DFT results

formula & system & functional & remark & Mo-O bond length in the transition state (breaking bond) [Å] & magnitude of the imaginary frequency at the transition state in the rigid-slab approximation [cm-1] & Bader charge on the adsorbate in the transition state (net) [e] & ZPVE correction to the forward barrier height [eV] \\
\hline
MoO$_2$Cl$_2$* dissociation to MoOCl$_2$* + O* on C$_2$H$_5$/Mo(110) with 3.6 C$_2$H$_5$ species/nm² & lateral cell area: 1.12 nm² & rev-vdW-DF2 & the layer rearranges into a higher form than its reference, and a lower one may exist & 2.72 & 69 & -2.25 & -0.01 \\
MoO$_2$Cl$_2$* dissociation to MoOCl$_2$* + O* on the (110) face of Si-terminated Mo$_3$Si carrying 3.7 N(CH$_3$)$_2$ per nm² & lateral cell area: 1.35 nm² & rev-vdW-DF2 & the layer rearranges into a higher form than its reference, and a lower one may exist; the search may have missed a lower arrangement of the layer & 2.66 & 187 & -2.82 & -0.03 \\